Computed values

HSE06@PBE run on alpha-Ga2O3 [R-3c] finished: calculated bandgap energy = 4.40 eV [measured: band gap = 5.1 eV (α, corundum)]
GW (G₀W₀@LDA) run on trigonal Mg₂PBr [P3m1, #156] finished: calculated bandgap energy = 2.84 eV
HSE06@PBE run on orthorhombic CsPbBr₃ [Amm2, #38], +2.4% strain along [010], no Poisson relaxation finished: calculated bandgap energy = 2.41 eV
PBEsol run on CoBrCl, atomically thin sheet, biaxially strained in plane by +1% finished: calculated bandgap energy = 0.00 eV
PBE run on orthorhombic KLaHf₂O₆ [Amm2, #38] finished: calculated bandgap energy = 3.54 eV
MS2 run on Al2AsSb [P4/mmm] finished: calculated bandgap energy = 0.00 eV
HSE06@PBE run on β-ZrMo₂O₈, (010) plane strained biaxially by -3% finished: calculated bandgap energy = 4.66 eV
HSE06@PBE run on orthorhombic Pb₂AsTaO₆ [Amm2, #38] finished: calculated bandgap energy = 1.42 eV